Calculated properties

Crystal; Space group; Case; Theory; Remark; Result
ScNbIr2Bi2; Pmn21; at 600 K; r2SCAN; -; "lattice thermal conductivity 4.1 W/(m K); isotopically pure lattice thermal conductivity 4.1 W/(m K); lattice thermal conductivity in 100 nm grains 2.8 W/(m K); lattice thermal diffusivity 2.2 mm²/s; isochoric heat capacity 1.90 MJ/(m³ K); heat capacity weighted anharmonic linewidth percent of frequency 1.2"
BaY2Te4; Pnma; at 300 K; r2SCAN+rVV10; -; "lattice thermal conductivity 1.8 W/(m K); isotopically pure lattice thermal conductivity 1.8 W/(m K); lattice thermal conductivity in 100 nm grains 1.3 W/(m K); lattice thermal diffusivity 1.6 mm²/s; isochoric heat capacity 1.14 MJ/(m³ K); heat capacity weighted anharmonic linewidth percent of frequency 1.3"
HP2-SiS2; -; at 600 K; r2SCAN; -; "lattice thermal conductivity (a) 1.7 W/(m K); lattice thermal conductivity (b) 2.0 W/(m K); lattice thermal conductivity (c) 1.5 W/(m K)"
Zr2Se; Pnnm; at 600 K; r2SCAN; "metallic, and in good metals electrons carry most of the heat; the lattice part leaves out scattering by electrons, so may be too high"; "lattice thermal conductivity (a) 2.3 W/(m K); lattice thermal conductivity (b) 2.2 W/(m K); lattice thermal conductivity (c) 4.6 W/(m K)"
SrTi(PO4)2; C2/c; at 300 K; r2SCAN; -; "lattice thermal conductivity 2.6 W/(m K); isotopically pure lattice thermal conductivity 2.7 W/(m K); lattice thermal conductivity in 100 nm grains 2.2 W/(m K); lattice thermal diffusivity 1.3 mm²/s; isochoric heat capacity 2.11 MJ/(m³ K); heat capacity weighted anharmonic linewidth percent of frequency 2.4"
MgNi4O8; R-3m; at 300 K; r2SCAN+U; -; "lattice thermal conductivity (a) 39 W/(m K); lattice thermal conductivity (b) 39 W/(m K); lattice thermal conductivity (c) 16 W/(m K)"
Sr2BiMnS5; Cmc21; at 300 K; r2SCAN; -; "lattice thermal conductivity (a) 1.5 W/(m K); lattice thermal conductivity (b) 0.51 W/(m K); lattice thermal conductivity (c) 0.62 W/(m K)"
Y2Te2S; Ibam; at 600 K; r2SCAN+rVV10; -; "lattice thermal conductivity 0.95 W/(m K); isotopically pure lattice thermal conductivity 0.95 W/(m K); lattice thermal conductivity in 100 nm grains 0.84 W/(m K); lattice thermal diffusivity 0.68 mm²/s; isochoric heat capacity 1.40 MJ/(m³ K); heat capacity weighted anharmonic linewidth percent of frequency 6.9"